Computed values

* Cs2CoS2 (Ibam): DFT-PBE density of states within about 0.2 eV of the Fermi level 0.379 states/eV per atom, spin polarisation near the Fermi level -100 %, largest spin moment on one atom 2.324 μB
* Pt₃NiGe₂Si₂ (Pm, #6), +3.6% [010] uniaxial strain: SevenNet-0 (machine-learned potential) volume 15 Å³/atom
* H-lanthanum orthoborate, +1% [001] uniaxial strain: DFT-PBE lowest optical phonon at the zone centre (negative if imaginary) 31.85 cm⁻¹, mean electronic relative permittivity 3.673, long-wavelength refractive index (mean over directions) 1.917; vs experiment: unstrained LaBO3 (Pnma): refractive index 1.856 (at 589 nm, middle principal value)
* ZrSi₂N₄ (R3m, #160), +3.6% biaxial strain in (0001), no Poisson relaxation: DFT-PBEsol energy relative to the unstrained cell 41.52 meV/atom, mean in-plane stress, positive in tension 16.15 GPa
* Sn₃Ge₃N₈ (R3̄m, #166): PET-OMAD-S (machine-learned potential) lowest optical phonon at the zone centre (negative if imaginary) 96.86 cm⁻¹
* Ti₂Se₃Te (P3m1, #156), (0001) in-plane biaxial strain of +0.5%: PBE+D3(BJ) density of states at the Fermi level 0.495 states/eV per atom, energy relative to the unstrained cell 0.311 meV/atom, mean in-plane stress, positive in tension 0.552 GPa
* magnesium scandium aluminum oxide MgScAlO₄ (R3m, #160), +1.6% [112̄0] uniaxial strain: DFT-PBEsol energy relative to the unstrained cell 1.528 meV/atom, uniaxial stress, positive in tension 2.968 GPa
* Mg₄As₂S (P6̄m2, #187), ordered, space group P6̄m2, 100% unlike pairs: PET-OMat-S (machine-learned potential) volume 27 Å³/atom
* KNaZn2F6 (Fm-3m), -1.5% uniaxial strain along [001]: PW91 energy relative to the unstrained cell 0.960 meV/atom, uniaxial stress, positive in tension -1.678 GPa
* HgTiCO (P3m1, #156): MACE-MPA-0 (machine-learned potential) formation energy -0.5 eV/atom
* barium zirconium titanium selenide Ba₂ZrTiSe₆ (P3̄m1, #164), external pressure of 3 GPa: DFT-PBEsol density of states within about 0.2 eV of the Fermi level 0.323 states/eV per atom
* scandium indium oxide ScInO₃ (R3c, #161): MACE-MPA-0 (machine-learned potential) (remark: without LO-TO splitting) highest zone-center phonon frequency 606 cm-1